DFT results

optB88-vdW predicts that In_Pd in PdSe2 in Pa-3 (site fraction 1/8) (remark: doubtful: it includes the strain energy of another functional's geometry) has a substitution energy E_sub of 0.2 eV.

rev-vdW-DF2 gives Ni_Pd (next to 6 Sn and 3 Y) in YPdSn in P31m (site fraction 1/9) (remark: doubtful: it includes the strain energy of another functional's geometry) a substitution energy E_sub of 0.6 eV.

PBEsol+D3 gives Te_As (site 2 of 3) in Ga5Al2PAs6 in I-4m2 (site fraction 1/12) (remark: doubtful: it includes the strain energy of another functional's geometry) a substitution energy E_sub of 1.0 eV.

DFT-r2SCAN predicts that Sr_Ba in tetragonal perovskite BaTiO3 (site fraction 1/8) has a substitution energy E_sub of -0.2 eV.

SevenNet-0 (machine-learned potential) gives Mn_Nb in NbW2Ge2Si4 in Fmm2 (site fraction 1/4) a substitution energy E_sub of 1.1 eV.

vdW-DF predicts that Bi_Cd in NaTlCdTe2 in C2/m (site fraction 1/6) (remark: doubtful: it includes the strain energy of another functional's geometry) has a substitution energy E_sub of 1.4 eV.

AM05 gives Pt_Rh in RhBO3 in R-3c (site fraction 1/8) (remark: doubtful: it includes the strain energy of another functional's geometry) a substitution energy E_sub of 2.0 eV.

DFT-r2SCAN gives As_In in body-centered tetragonal In (site fraction 1/32) a substitution energy E_sub of 0.4 eV.

DFT-PBEsol predicts that P_S in V2CS in R-3m (site fraction 1/7) has a substitution energy E_sub of 0.6 eV.

DFT (LDA) predicts that Si_As (site 1 of 2) in CaAsSe3 in P1 (site fraction 1/6) (remark: doubtful: it includes the strain energy of another functional's geometry) has a substitution energy E_sub of 0.4 eV.

DFT-r2SCAN gives a vanadium substitutional on Ti (14-fold site) in Ti3NbMn4 in Pmmm (site fraction 1/12) a substitution energy E_sub of -0.1 eV.

MACE-MPA-0 (machine-learned potential) gives Mg_Na (site 1 of 2) in KNa2SbCl6 in R3 (site fraction 1/8) a substitution energy E_sub of -0.2 eV.